Simulation summary

[PBEsol+SOC] PtAlGe (F-43m), on the lattice of PtAlSn: DOS within ~0.2 eV of EF = 0.361 states/eV per atom, avg. Fermi velocity vF = 8.117 10⁵ m/s
[optPBE-vdW] TiPdGeSi (Pmn2_1): DOS within ~0.2 eV of EF = 0.501 states/eV per atom
[r2SCAN+SOC] TaMoW8 (P-1): DOS within ~0.2 eV of EF = 0.363 states/eV per atom
[rSCAN] Y2IrNi3 (R-3m): DOS within ~0.2 eV of EF = 0.889 states/eV per atom
[HSE12+SOC] TaPt2SSe5 (P3m1): DOS within ~0.2 eV of EF = 0.190 states/eV per atom
[GGA-PBEsol] Co3PtN (Pm-3m), +1% biaxial strain in the (001) plane: DOS within ~0.2 eV of EF = 1.031 states/eV per atom, spin polarisation of the electronic states near the Fermi level = -65.79 %, maximum local spin moment = 1.514 μ_B, strain energy = 3.240 meV/atom, ⟨σ∥⟩ (tension positive) = 4.764 GPa
[PBEsol+SOC] Au2AgZn (P4/mmm): DOS within ~0.2 eV of EF = 0.283 states/eV per atom
[r2SCAN+SOC] MgRuSn (Pmmm), on the lattice of MgRuGa: DOS within ~0.2 eV of EF = 0.367 states/eV per atom